First-principles data

HfTa$_5$Ir$_{10}$ (P2/m, No. 10) was studied in BEEF-vdW (remark: doubtful: it includes the strain energy of another functional's geometry), where its E$_{mix}$ (ref. Hf$_3$Ir$_5$ and Ta$_3$Ir$_5$, both Pbam) equals 19.11 meV atom⁻¹.
Co$_5$Cu$_2$ (R-3m, No. 166) was studied in r2SCAN, where its mean density of states in a window of roughly ±0.4 eV centred on E$_F$ equals 0.693 states/eV per atom, its electron spin polarization in an energy window around E$_F$ equals -61.90 % and its largest single-site spin moment (m$_{max}$) equals 1.889 μ_B.
an AuIn$_8$(110) slab (I4/mmm, No. 139) (slab thickness = 13.9 Å) was studied in PBEsol, where its surface energy per unit area equals 0.42 J m⁻².
Within LDA, Sn3O4 (P21/c) is found to have a ΔE$_f$ of -1.72 eV per atom.
an YAg$_8$(110) slab (I4/mmm, No. 139) (slab thickness = 12.4 Å) was studied in r2SCAN, where its surface energy per unit area equals 0.93 J m⁻².
NiSe$_4$S$_2$F$_2$ (Cm, No. 8) was studied in LDA, where its E$_{mix}$ (ref. NiS$_6$F$_2$ and NiSe$_6$F$_2$, both P-1) equals 27.14 meV atom⁻¹.
Within MS1, a neutral vacancy on the silicon sublattice in Ba$_5$InSi$_2$ (I4/mcm, No. 140) (relative to the pure elements, supercell of 32 atoms) (remark: doubtful: it includes the strain energy of another functional's geometry) is found to have an energy of formation of 1.24 eV.
Within PBEsol+D3(BJ), neutral antisite zinc on the cadmium sublattice (site 2 of 2) in CdZnS$_2$ (Pmm2, No. 25) (relative to the pure elements, supercell of 24 atoms) (remark: doubtful: it includes the strain energy of another functional's geometry) is found to have an energy of formation of -0.08 eV.